DFT results

crystal	case	method	modulus of the imaginary frequency ω‡ [1/cm]	Hirshfeld charge of the first reactant fragment [e]
TS for gas-phase protolytic ligand exchange between WCl₆ and (CH₃)₂NNH₂ forming W(CH₃N(CH₃)NH)Cl₅ with release of HCl	singlet PES	ωB97X-D3(BJ)	159	-0.49